Simulation summary

gaseous Nb(NH2)2, name: diamidoniobium; binary-encounter-Bethe (BEB) theory on Hartree-Fock orbitals with an ωB97M-V threshold (remark: not checked against measurements; Hartree-Fock's electronic state may differ from DFT's); total electron-impact ionization cross section at 50 eV 10.6 Å²; total electron-impact ionization cross section at 70 eV 11.0 Å²; total electron-impact ionization cross section at 100 eV 10.6 Å²; total electron-impact ionization cross section at 200 eV 8.34 Å²; total electron-impact ionization cross section at 500 eV 4.89 Å²; total electron-impact ionization cross section at 1000 eV 2.97 Å²
gaseous Al(C5Me5)Me, name: methyl(pentamethylcyclopentadienyl)aluminium; binary-encounter-Bethe (BEB) theory on Hartree-Fock orbitals with an ωB97M-V threshold (remark: not checked against measurements); total electron-impact ionization cross section at 50 eV 29.0 Å²; total electron-impact ionization cross section at 70 eV 30.3 Å²; total electron-impact ionization cross section at 100 eV 29.1 Å²; total electron-impact ionization cross section at 200 eV 22.7 Å²; total electron-impact ionization cross section at 500 eV 13.1 Å²; total electron-impact ionization cross section at 1000 eV 7.90 Å²